Calculated properties

* Li2NbSe2 (#115): LDA formation energy from the elements -0.6 eV atom⁻¹
* Pb2HgSe3 (#71): PBE formation energy from the elements -0.4 eV atom⁻¹
* TiWN2 (#123): PET-OMAD-S (machine-learned potential) formation energy from the elements -1.0 eV atom⁻¹
* Ti3Nb (#221): PBEsol (remark: doubtful: it includes the strain energy of another functional's geometry) formation energy from the elements 0.1 eV atom⁻¹
* Ti5CN4 (#87): AM05 (remark: doubtful: it includes the strain energy of another functional's geometry) formation energy from the elements -1.8 eV atom⁻¹
* SnGeSi4O12 (#5): PBEsol formation energy from the elements -2.4 eV atom⁻¹
* HfZr3C4 (#12): LDA (remark: doubtful: it includes the strain energy of another functional's geometry) formation energy from the elements -1.0 eV atom⁻¹
* MnCoSn (P63/mmc): PBE (remark: doubtful: it includes the strain energy of another functional's geometry) formation energy from the elements 0.0 eV atom⁻¹
* Ga3As2Sb (#8): PET-OMAD-S (machine-learned potential) formation energy from the elements -0.2 eV atom⁻¹
* KLiNb2O6 (R3): LAK (remark: doubtful: it includes the strain energy of another functional's geometry) formation energy from the elements -2.7 eV atom⁻¹
* Cs2Au2Br5Cl (#42): PBEsol (remark: doubtful: it includes the strain energy of another functional's geometry) formation energy from the elements -1.0 eV atom⁻¹
* cubic potassium bismuthide (#225): PET-OMat-S (machine-learned potential) formation energy from the elements -0.3 eV atom⁻¹ [measured: K3Bi (P63/mmc): formation enthalpy -226.4 kJ/mol]
* HfNi5 (F-43m): SevenNet-0 (machine-learned potential) formation energy from the elements -0.4 eV atom⁻¹
* Cu2NiMn3O8 (#166): PBE+U formation energy from the elements -1.6 eV atom⁻¹
* ZnO (P4/nmm): SevenNet-l3i5 (machine-learned potential) (remark: doubtful: it includes the strain energy of another functional's geometry) formation energy from the elements -1.1 eV atom⁻¹ [measured: ZnO (zincite, P63mc): formation enthalpy -348.3 kJ/mol (298 K)]
* HfTi3O8 (Imm2): PBE formation energy from the elements -3.2 eV atom⁻¹